Calculated properties

orthorhombic YSc4Mg2 (Cmmm) by DFT (r2SCAN) → electronic density of states at the Fermi level N(E_F) 0.84 per eV per atom
monoclinic SnGeSe3 (P21/c) by r2SCAN with spin–orbit coupling → hole-band spin splitting 0.00 meV, valence-band spin-splitting constant 0.00 eV Å, spin splitting of the conduction band 0.00 meV, spin-splitting parameter α of the conduction band 0.00 eV Å
triclinic Tl(NO3)2 (P1) by DFT (r2SCAN) → oxygen 2p occupation number per atom 4.4, DOS-weighted average of E − E_VBM over occupied O 2p states -3.16 eV
monoclinic Na2PaTiS4 (P2/m) by DFT (r2SCAN) → protactinium 6d occupation number per atom 2.7, protactinium 5f occupation number per atom 1.8, centre of gravity of the occupied Pa 5f states with respect to the Fermi energy -1.83 eV, titanium 3d occupation number per atom 2.7, centre of gravity of the occupied Ti 3d states with respect to the Fermi energy -2.18 eV, sulfur 3p occupation number per atom 4.7
Y2MnCo3Ge4 (P-4m2) by DFT (r2SCAN) → shortest Co–Ge bond length 2.31 Å, shortest Mn–Ge bond length 2.53 Å, shortest Y–Ge bond length 3.06 Å
orthorhombic YCo2Al10 (Cmcm) by DFT (r2SCAN) → real part ε_1 of the complex permittivity for 633 nm light -0.24, imaginary part of the dielectric function at 633 nm 35
(H3S)(BF4) (P-1) by r2SCAN with spin–orbit coupling → hole-band spin splitting 0.00 meV, valence-band spin-splitting constant 0.00 eV Å, spin splitting of the conduction band 0.00 meV, spin-splitting parameter α of the conduction band 0.00 eV Å
half-Heusler VCoSn (F-43m) by DFT (r2SCAN) → shortest Co–Sn bond length 2.49 Å, shortest V–Co bond length 2.49 Å
tetragonal Ba2LaTeO6 (I4/m) by DFT (r2SCAN) → barium 5p occupation number per atom 5.9, centre of gravity of the occupied Ba 5p states with respect to the Fermi energy -13.85 eV, lanthanum 5d occupation number per atom 1.3, centre of gravity of the occupied La 5d states with respect to the Fermi energy -5.02 eV, lanthanum 4f occupation number per atom 0.3, centre of gravity of the occupied La 4f states with respect to the Fermi energy -4.16 eV
Gd2PtBr2 (R-3m) by r2SCAN+rVV10 → net magnetic moment μ 3.07 Bohr magnetons per atom
rhombohedral Mg8InBi6 (R-3) by r2SCAN+rVV10 → mean Mg Bader volume 8.5 Å3, mean In Bader volume 26.4 Å3, mean Bi Bader volume 55.0 Å3
monoclinic C7H5BrO2 (P21/c) by r2SCAN+rVV10 → density-of-states mass of conduction electrons 9.3 m_e, conduction-band effective DOS at room temperature 7.1e+20 per cm³, energy difference between the first and second conduction bands 0.00 eV, effective mass (holes) 7.2 m_e, m*_DOS,h 8.5 m_e, effective valence band density of states (300 K) 6.3e+20 per cm³
monoclinic MoP4O12 (C2/c) by r2SCAN+U → second-order elastic constant C46 -15.8 GPa
tetragonal TiPd12Cu3 (P4/mmm) by DFT (r2SCAN) → titanium 3d occupation number per atom 2.6, centre of gravity of the occupied Ti 3d states with respect to the Fermi energy -2.65 eV, palladium 4d occupation number per atom 9.3, centre of gravity of the occupied Pd 4d states with respect to the Fermi energy -2.77 eV, copper 3d occupation number per atom 9.8, centre of gravity of the occupied Cu 3d states with respect to the Fermi energy -2.05 eV
C22H13F (P21) by r2SCAN+rVV10 → E above hull 170 meV/atom, cohesive energy E_c 5.61 eV/atom, ρ 1.48 g/cm³
monoclinic Ti3NiPd3 (C2/m) by DFT (r2SCAN) → magnetisation μ_0M 0.056 T, spin polarization ratio at the Fermi level -4 %